At the PBEsol level, Ni3In2Sn (R32) (remark: doubtful) shows a NiSn–NiIn mixing energy (P63/mmc endmembers as reference) of -5.277 meV atom⁻¹.

At the r2SCAN+rVV10 level, intermetallic Ni$_2$InSn (P$\bar{6}$m2) (remark: doubtful) shows a NiSn–NiIn mixing energy (P63/mmc endmembers as reference) of -5.554 meV atom⁻¹.